At the r2SCAN+rVV10 level, C₆H₈B₂O₄ [P-1, triclinic] shows a mean Bader basin volume (C) of 11.4 Å³, a mean Bader basin volume (H) of 3.9 Å³, a mean Bader basin volume (B) of 2.0 Å³ and a mean Bader basin volume (O) of 17.1 Å³. According to r2SCAN, LaCoP (lanthanum cobalt phosphide) [P6₃/mmc, hexagonal] has a mean Bader basin volume (La) of 21.1 Å³, a mean Bader basin volume (Co) of 15.3 Å³ and a mean Bader basin volume (P) of 20.9 Å³. According to r2SCAN, Sc₃N₂ (scandium nitride) [P-3m1, trigonal] has a mean Bader basin volume (Sc) of 11.6 Å³ and a mean Bader basin volume (N) of 14.7 Å³. At the r2SCAN level, Cu2InAlSe2S2 [C2] shows a mean Bader basin volume (Cu) of 14.8 Å³, a mean Bader basin volume (In) of 19.4 Å³, a mean Bader basin volume (Al) of 5.9 Å³, a mean Bader basin volume (Se) of 30.8 Å³ and a mean Bader basin volume (S) of 27.1 Å³.